Calculated properties

When gaseous MoH3 (name: molybdenum trihydride) is calculated with ωB97M-V//ωB97X-D3(BJ), the Mo 4d share of the extra electron's orbital in the relaxed anion is 59 %, the H 1s share of the extra electron's orbital in the relaxed anion is 25 %, the Mo 5s share of the extra electron's orbital in the relaxed anion is 10 %, the share of the extra electron's orbital in the relaxed anion that lies outside the free atoms' occupied shells is 6 % and the root-mean-square radius of the extra electron's orbital in the relaxed anion is 1.8 Å. We ran DFT (r2SCAN) on F trapped at a vacancy in Mo (Im-3m) (vacancies in equilibrium, under 1 bar of F2, if no compound forms) (remark: not checked against measurements) and found that its log10 of the solubility in F atoms per host atom (100 °C) is -17.5, its log10 of the solubility in F atoms per host atom (400 °C) is -11.1 and its log10 of the solubility in F atoms per host atom (800 °C) is -8.0. We ran HSE06 at r2SCAN's lattice on the Oᵢ–O_C pair in 4H-carborundum (4H polytype, charge +2, Cs symmetry, local vibrational mode: the 2nd highest of 2, in a phonon gap) (remark: its lab check passed, but had no case like this) and found that its harmonic wavenumber is 655 cm-1. When an isolated pair of neutral B and Ge atoms (lowest electronic state found, spin-unrestricted) is calculated with scalar-relativistic r2SCAN, the net number of unpaired spins (0.1 Å apart) is 1, the net number of unpaired spins (0.125 Å apart) is 1, the net number of unpaired spins (0.15 Å apart) is 1, the net number of unpaired spins (0.2 Å apart) is 1, the net number of unpaired spins (0.25 Å apart) is 1 and the net number of unpaired spins (0.3 Å apart) is 1. When Al5W (P6322) is calculated with RPBE (remark: not checked against measurements), the Fermi surface area summed over both spins is 12.0 Å⁻², the mean Fermi velocity is 7.63 ×10⁵ m/s and the density of states at the Fermi level is 0.165 states/(eV atom). We ran r2SCAN-D4/SMD//B3LYP-D4 with no outer waters on the aqueous conversion of [CdF2(OH)(H2O)]⁻ (distorted tetrahedral, singlet) to [CdF2(OH)]⁻ (trigonal planar, singlet) (water gained or lost referenced to the liquid) (remark: not checked against measurements) and found that its standard Gibbs energy change at 25 °C is 11.8 kJ/mol. When the point defect N_O in rutile germanium oxide (charge +2, spin 1/2, about C1 symmetry, nucleus: Ge with 5 O at 1.76 to 2.18 Å and 1 N at 1.86 Å, 1.86 Å from the atom with the most spin) is calculated with PBEsol on HSE06 geometries (remark: this charge is never the stable one), the net spin on the atom (in its Voronoi cell) is -0.004 electrons. When a neutral N atom on Si's site in Cl-passivated Si(001)-(2×1) (periodic surface cell, 2.36 nm²) is calculated with HSE06-D3(BJ)//r2SCAN+rVV10 (remark: r2SCAN+rVV10 missed its lab check), the segregation energy from the ninth atomic layer to the top atomic layer, with that site's Cl gone to the gas as ½ Cl2 (negative if favourable) is 0.24 eV.